Computed values

- rock-salt MgO, iron on the magnesium site, charge 0, spin 2, about C2h symmetry, nucleus: Fe with 6 O at 2.12 to 2.15 Å, part of the defect and with the most spin: hybrid DFT (HSE06) (remark: transition-metal guests' couplings missed their lab check; the orbital term is left out, and may be large) ⁵⁷Fe hyperfine principal value of smallest magnitude -9.49 MHz, ⁵⁷Fe principal HFCC (middle of the three by magnitude) -26.8 MHz, ⁵⁷Fe hyperfine A-tensor principal value (largest in magnitude) -26.8 MHz, ⁵⁷Fe Fermi contact hyperfine term due to core spin polarization -31.0 MHz
- H interstitial (H_i) near the interface, o-HfO2(100) on a-SiO2, 6.4 Å from interface 1 in a-SiO2, bonded to 1 O for q = +1 and to 1 Si for q = -1: DFT (r2SCAN) (remark: one site in one model; a metastable level in HSE06; the H stays a proton, with its electrons on the stack's own atoms; the same calculation in HSE06 missed its lab check) trap level E_t(+1/0) referenced to E_V of orthorhombic HfO2 3.79 eV
- homogeneous gas reaction in which BBr3 and TiCl4 swap ligands to yield BBr2Cl and TiBrCl3: ωB97M-V//ωB97X-D3(BJ) (remark: not checked against measurements) enthalpy of the singlet transition state for step 2 of 2 relative to the separated reactants at 298 K 25.0 kJ mol⁻¹
- freestanding Hf0.5Zr0.5O2 membrane with (101) faces and 8 cation layers, derived from the polar oIII polymorph (Pca2_1), polarization along c, alternating Hf and Zr planes, 2 O per 37 Å² cell on each surface replaced by 2 F each: r2SCAN+rVV10 (remark: not checked against measurements; the bare film is only metastable; it may have no barrier to the lower form; only metastable) ionization energy shift with respect to the bare film (referenced to the bulk band edge, average of both faces) 2.53 eV
- monoclinic ZrO2, indium on the zirconium site, charge 0, spin 1/2, about C1 symmetry, nucleus: O with 3 Zr at 2.10 to 2.17 Å and 1 O at 2.33 Å, 2.33 Å from the atom with the most spin: DD-PBE0 on HSE06 geometries (remark: a lower, rearranged state exists) ¹⁷O Fermi contact term -43.8 MHz, ¹⁷O dipolar hyperfine coupling T (A∥ = a_iso + 2T) -47.4 MHz, ¹⁷O quadrupole coupling constant -4.54 MHz, ∫(ρ↑ − ρ↓) dV over the atom's Voronoi cell 0.293 electrons
- amorphous InGaZnO_x (In/Ga/Zn molar ratio 3/2/1), Zn atom (bonded to 5 O; 3.12 Å from the defect) at interstitial H (charge -1; as H on metal; nearest metals Zn at 1.7 Å, Zn at 1.8 Å, Ga at 3.1 Å, Zn at 3.1 Å and Ga at 3.2 Å): HSE06 on r2SCAN geometries (remark: such values missed their lab check; a learned potential made the glass; usually not the lowest form at this charge) ⁶⁷Zn NMR quadrupolar coupling parameter C_Q -7.7 MHz
- an extra Y atom in amorphous HfO2, Fermi level at mid-gap: r2SCAN+rVV10 on r2SCAN geometries (remark: not checked against measurements; a learned potential made the glass) most stable charge state 3 e
- GaN(0001) with 3 F per 4 outermost Ga atoms, etch step *GaF + *N + HF(g) + HF(g) → *GaF-F + *N-H + HF(g), where F is shared with Ga (HF splitting its H-F bond over GaF and N, with a second HF as the proton's relay), N site, starting N-Ga bonds (Å): 1.95, 1.97, 1.98, 1.99, cell 1.05 nm²: r2SCAN+rVV10 (remark: other bonds change too; the polar slab has an unscreened field) zero-point correction to ΔE_r, non-interacting reactants to non-interacting products 0.13 eV
- monoclinic HfO2 (space group P21/c), W on Hf's site next to interstitial H, net spin 0 μB at charge +3 and 1 μB at charge +2: hybrid DFT (HSE06) (remark: the pair isn't bound at some charges; such values missed their lab check) FWHM at 0 K of the luminescence from electron capture by a centre of charge +3 0.55 eV
- IrO2(110) at zero adsorbate coverage, etch step *OH + *OH → *O + H2O(g) (H2O forming from OH and a neighbouring OH; once the site has reacted with 2 HBr), A = 1.20 nm² per surface cell: rev-vdW-DF2//r2SCAN+rVV10 (remark: not checked against measurements; the initial surface may have a lower form) activation barrier 2.49 eV, reverse reaction barrier with the products still adsorbed 1.13 eV
- solid Ti(C15H27N2)(C7H7) (C15H27N2 has SMILES CC(C)(C)c1nc(C(C)(C)C)c(C(C)(C)C)[n-]1, C7H7 has SMILES C1=CC=C[CH-]C=C1), molecular crystal, space group P21/c, 4 formula units per primitive cell, hypothetical packing copied from the Zr analogue: r2SCAN-D4//rev-vdW-DF2 (remark: the same calculation in rev-vdW-DF2 missed its lab check on differences between like compounds) ΔE_sub (static, no vibrations) 109.9 kJ mol⁻¹, approximate solid-to-gas enthalpy change at 298 K (static energy change − 2RT) 104.9 kJ mol⁻¹, D4 contribution to ΔE_sub (static) 77.2 kJ mol⁻¹
- hydroxylated wurtzite ZnO(10-10) bearing terminal OH, bridging OH and H2O at 3.0, 3.0 and 3.0 per nm² respectively, surface O atom (bonded to H, and to Si of the adsorbate; accepting an H bond from O, donating an H bond to Cl; 0.9 Å above the adsorbate-free surface's top heavy atom) beside reacted SiMe3Cl (split into C3H10OSi (with OH from the slab, with no bond to the surface) and Cl (on Zn)), adsorbate coverage of 0.75 per nm²: PBEsol ΔSCF on r2SCAN+rVV10 geometries (remark: its lab check passed, but had no case like this; other products may be lower) binding energy E_b of the oxygen 1s level with respect to the vacuum level of the surface without adsorbates (calibrated to one measured line) 536.78 eV, O 1s relative binding energy (substrate line set to zero) 1.73 eV